ordered PbSe0.5S1.5 (Pmc2_1, orthorhombic) by DFT-LDA => formation energy from the elements -0.41 eV atom⁻¹
VNbCr2O8 (Pmmm, orthorhombic), using the Ti2NbVO8 cell parameters by DFT-LDA => total magnetic moment per atom 0.49 μ_B/atom